monoclinic FeCo₇Ni₄ (Cm), Cu_Ni (next to 3 Co, 2 Fe and 7 Ni), 1-in-12 replacement
functional: PET-OMat-S (machine-learned potential)
substitution energy E_sub: 0.36 eV

triclinic Cu₂Ag₂Al₃ (P1)
functional: LDA (VWN)
density of states within about 0.4 eV of the Fermi energy: 0.304 states/eV per atom